RPBE ΔSCF on r2SCAN+rVV10 geometries gives a C atom (in C2H6N; bonded to 3 H and N; one of 2 alike) of the adsorbed product of the step Hf(NMe2)4 → Hf(NMe2)3* + NMe2* on bare W(110) (coverage 0.88 per nm²) (remark: not checked against measurements; the product may have lower forms) a core-level C 1s binding-energy shift (relative to C bonded to 3 H and N in gaseous Hf(NMe2)4, a mean over 8 such atoms, after adding the adsorbate-free surface's work function) of -0.85 eV.

all-electron r2SCAN ΔSCF on r2SCAN+rVV10 geometries gives a C atom (bonded to 3 C) of gaseous 1-methylcyclopentadiene (MeCpH) (isolated-molecule calculation) a core-level C 1s binding-energy shift (relative to C bonded to 4 H in gaseous CH4) of -0.81 eV.

RPBE ΔSCF on r2SCAN+rVV10 geometries gives a C atom (bonded to 3 H and Al) of intact adsorbed AlMeCl2 on bare TiN (100) substrate (at a coverage of 0.86/nm²) (remark: not checked against measurements) a core-level C 1s binding-energy shift (relative to C bonded to 3 H and Al in gaseous AlMeCl2, after adding the adsorbate-free surface's work function) of -3.19 eV.

r2SCAN ΔSCF predicts that the Sn_C–C_i center in cubic C (carbon) (Fd-3m, cubic) (charge -2, atom: C with 3 C at 1.32 to 1.38 Å and 1 Sn at 2.46 Å, part of the defect) (remark: such values missed their lab check; one k-point can split like atoms by about 0.3 eV) has a core-level C 1s binding-energy shift (relative to the perfect crystal) of -7.29 eV, an initial-state part of the C 1s shift (relative to the perfect crystal) of -6.86 eV and a final-state (screening) part of the C 1s shift (relative to the perfect crystal) of -0.43 eV.